DFT results

[WC] LaPtRhGe2 [P4/nmm, No. 129]: theoretical band gap = 0.00 eV
[r2SCAN meta-GGA] MgCdZn2Te4 [R3m], Bi substituting for Te (next to 1 Cd and 3 Zn), 1 in 16 (remark: doubtful: the moment doesn't fit the electron count, so bands are partly filled on this k-mesh): theoretical widest gap near the Fermi level = 1.003 eV, theoretical gap between filled and empty levels = 0.000 eV
[r2SCAN meta-GGA] Y2Co4GaGe3 [C222, No. 21], Sn substitutional on Ge (4-fold site), sublattice concentration 1/9: lattice constant a = 5.648 Å, lattice constant b = 5.653 Å, lattice constant c = 9.855 Å, mean distance from the doped site to its 4 nearest neighbours = 2.526 Å, change in volume per atom = 1.650 %
[PBEsol+DMFT] Ag3Mn3VSe8 [R-3m], neutral Se vacancy (6-fold site), 30-atom cell: largest lasting moment of a d shell in the paramagnet = 4.155 μB, largest instantaneous moment of a d shell = 4.239 μB
[r2SCAN+D3(BJ)] TiSn2TaSe3S5 [Pm]: mean distance from S to its 3 nearest neighbours = 2.525 Å, mean distance from Se to its 3 nearest neighbours = 2.651 Å
[r2SCAN meta-GGA] In4PAsSb2 [P3m1]: lattice constant a = 4.433 Å, lattice constant c = 14.61 Å
[PET-MAD-S 1.6 (machine-learned potential)] Ca2La2Ru [P4/mmm, No. 123], neutral C in an interstitial position, 30-atom cell, μi = μi(pure element): formation energy = 0.18 eV
[HSE06 hybrid DFT] Ru2PtAl3 [P4/mmm, No. 123], (101) face, thickness t = 8.6 Å: theoretical band gap = 0.00 eV
[r2SCAN+rVV10] LaCo2Ga5 [Immm, No. 71]: volume = 16.6 Å³ per atom
[DFT-LDA] GeSi12C3 [P1, No. 1], neutral vacancy on the Si sublattice (site 6 of 12), 32-atom supercell: density of states within about 0.4 eV of the Fermi level = 0.137 states/eV per atom
[WC] HfIrGa5 [P4/mmm, No. 123]: density of states within about 0.4 eV of the Fermi level = 0.364 states/eV per atom
[PET-OMAD-S (machine-learned potential)] Ta3VCu2 [Amm2, No. 38]: bulk modulus = 176 GPa
[r2SCAN+rVV10] Mo3RuCo2Si3 [P3m1, No. 156], (11-20) face, thickness t = 3.9 Å: work function = 4.49 eV
[r2SCAN meta-GGA] BaAuZnIn [R3m], (11-20) surface, 9.1 Å film: work function = 3.08 eV
[r2SCAN meta-GGA] Ba2Ru7O18 [P-1, No. 2] (remark: doubtful): formation energy = -1.51 eV per atom
[PET-OMat-S (machine-learned potential)] Cu4Mg2TiSnS2Te6 [Cm, No. 8]: formation energy = -0.45 eV per atom
[PET-OMAD-S (machine-learned potential)] CdSn4Te5 [I4, No. 79], (100) face, thickness t = 9.8 Å: surface energy = 0.29 J/m²
[DFT (PBEsol)] Y2HfRh2 [P4/mbm, No. 127], neutral vacancy on the Hf sublattice, 30-atom cell, μi = μi(pure element): formation energy = 1.93 eV
[r2SCAN+rVV10] NiVO4 [C2/c, No. 15], (110) face, thickness t = 13.6 Å: largest spin moment on one atom = 1.536 μB
[r2SCAN50] wurtzite aluminum nitride, Ir substitutional on Al, sublattice concentration 1/24: theoretical widest gap near the Fermi level = 5.279 eV, theoretical gap between filled and empty levels = 5.279 eV, net spin moment of the cell = 2 μB; vs experiment: undoped AlN (2H, P63mc): band gap = 6.2 eV (300 K)
[r2SCAN meta-GGA] Y4Bi3PS4 [I-42m, No. 121]: volume = 24.0 Å³ per atom
[HSE06 hybrid DFT] TiV7O16 [P1, No. 1]: magnetic moment = 0.29 μB per atom
[r2SCAN+D3(BJ)] HfZr2NbS8 [C2/m, No. 12], 2D slab, thickness 1 layer: cleavage energy = 0.37 J/m²
[PET-MAD-S 1.6+D3(BJ) (machine-learned potential)] CdZnSi2As4 [I-4]: volume = 22.3 Å³ per atom